Compound & Symmetry & System & Method & Remark & Surface energy [J/m²] \\
\hline
Ta3Ru4Al(110) surface & P4/mmm & 6.5-Å-thick slab & DFT-HSE06 & doubtful: it includes the strain energy of another functional's geometry & 2.59 \\